Simulation summary

## W3Nb (space group P42/mmc, tetragonal), neutral point defect v_W (12-fold site), 32 atoms/cell
HSEsol results
density of states within about 0.4 eV of the Fermi energy: 0.506 states/eV per atom

## TlTe (space group C2/c)
vdW-DF2 results
remark: doubtful
density of states within about 0.4 eV of the Fermi energy: 0.294 states/eV per atom

## Ni4CaSi6 (space group I-42m, tetragonal), point defect Sn_Si (8-fold site), 1 of 18 replaced
PBEsol results
density of states within about 0.4 eV of the Fermi energy: 0.371 states/eV per atom

## Rh6Ta7 (space group R-3m, rhombohedral)
r2SCAN results
density of states within about 0.4 eV of the Fermi energy: 0.808 states/eV per atom

## Ni2B (space group Fm-3m)
MS-PBEl results
density of states within about 0.4 eV of the Fermi energy: 0.399 states/eV per atom

## TiSc3N4 (space group Cmmm, orthorhombic)
HISS results
density of states within about 0.4 eV of the Fermi energy: 0.155 states/eV per atom

## ordered Nb2W2.5Mo0.5 (space group P4/mmm, tetragonal), point defect Ta_Nb (site 1 of 2), 25% Ta-doped
PBEsol results
density of states within about 0.4 eV of the Fermi energy: 0.564 states/eV per atom

## AlRu4Ta3 (space group R-3m, rhombohedral), point defect Nb_Ta (8-fold site), 1 of 12 replaced
r2SCAN results
density of states within about 0.4 eV of the Fermi energy: 0.742 states/eV per atom

## Sc4AgZn2In (space group R-3m), Sn substituting for Zn, 1 in 8
MS0 results
density of states within about 0.4 eV of the Fermi energy: 0.694 states/eV per atom

## InAu2PdCo (space group P3m1, trigonal), neutral point defect Co_Au (8-fold site), 30 atoms/cell
r2SCAN results
density of states within about 0.4 eV of the Fermi energy: 0.478 states/eV per atom
spin polarization P close to the Fermi level: -2.84 %
net magnetic moment of the simulation cell (spin only): 2.102 Bohr magnetons
largest local magnetic moment (spin contribution): 2.144 Bohr magnetons

## Co (space group Fm-3m), Hf substituting for Co, 12.5% Hf
LDA (VWN) results
density of states within about 0.4 eV of the Fermi energy: 1.344 states/eV per atom
spin polarization P close to the Fermi level: -47.80 %
net magnetic moment of the simulation cell (spin only): 8.975 Bohr magnetons
largest local magnetic moment (spin contribution): 1.690 Bohr magnetons

## IrPdYb (space group Imma, orthorhombic)
PBEsol results
remark: doubtful: two programs disagree under PBEsol
density of states within about 0.4 eV of the Fermi energy: 4.858 states/eV per atom
mixing enthalpy with respect to Fd-3m YbIr2 and Fd-3m YbPd2: 51.02 meV per atom

## Bi3Yb4 (space group I-43d, cubic), neutral point defect C_i, 28 atoms/cell
r2SCAN results
remark: doubtful: the average over energy may be far from the value at the Fermi level itself, and can even change the other way
density of states within about 0.4 eV of the Fermi energy: 7.678 states/eV per atom

## Au4Zn3In (space group P4/mmm), neutral Zn vacancy (site 1 of 3), 32-atom cell
LDA results
remark: doubtful
density of states within about 0.4 eV of the Fermi energy: 0.279 states/eV per atom

## TiCoPtAl (space group I-4m2), Ta substituting for Ti, 1 in 8
r2SCAN results
remark: doubtful: the average over energy may be far from the value at the Fermi level itself, and can even change the other way
density of states within about 0.4 eV of the Fermi energy: 0.672 states/eV per atom

## BiLa6Se5 (space group C2/m, monoclinic)
HSE03 results
density of states within about 0.4 eV of the Fermi energy: 0.473 states/eV per atom

## Y3MoC3 (space group Cmcm), neutral Y-on-Mo antisite, 28-atom cell
r2SCAN+rVV10 results
density of states within about 0.4 eV of the Fermi energy: 0.347 states/eV per atom

## Al3CuTi4 (space group P4/mmm, tetragonal)
BEEF-vdW results
density of states within about 0.4 eV of the Fermi energy: 0.921 states/eV per atom

## rock-salt scandium monosulphide, point defect Se_S, 1 of 16 replaced
LDA results
density of states within about 0.4 eV of the Fermi energy: 0.564 states/eV per atom

## W3Nb3Ta4 (space group Amm2, orthorhombic)
mBEEF results
density of states within about 0.4 eV of the Fermi energy: 0.998 states/eV per atom

## Sn3Ge3Si8 (space group R3m, rhombohedral), neutral point defect v_Sn (site 1 of 3), 42 atoms/cell
PBEsol results
density of states within about 0.4 eV of the Fermi energy: 0.144 states/eV per atom

## CrB-type manganese monoboride
LDA results
density of states within about 0.4 eV of the Fermi energy: 0.750 states/eV per atom
spin polarization P close to the Fermi level: 28.52 %
largest local magnetic moment (spin contribution): 1.651 Bohr magnetons

## Ag3Cu2 (space group P4/mmm)
r2SCAN results
density of states within about 0.4 eV of the Fermi energy: 0.276 states/eV per atom

## Mg5NiRh5P (space group C2/m), middle pair
r2SCAN results
density of states within about 0.4 eV of the Fermi energy: 0.299 states/eV per atom
pair interaction energy (negative = attractive): -0.007 eV